DFT results

Crystal; Space group; Case; Theory; a_iso(¹⁷O) [MHz]; Anisotropic part b of the ¹⁷O hyperfine interaction (A∥ = a_iso + 2b) [MHz]; ¹⁷O quadrupole coupling constant [MHz]; Spin-up minus spin-down electron count in the atom's Voronoi cell [electrons]
monoclinic HfO2; P21/c; Hf-site Os, charge -1, spin 1/2, about C1 symmetry, nucleus: O with 1 Os at 2.01 Å and 2 Hf at 2.01 to 2.12 Å, 2.01 Å from the atom with the most spin; PBEsol on HSE06 geometries; -2.44; -6.44; -3.38; 0.048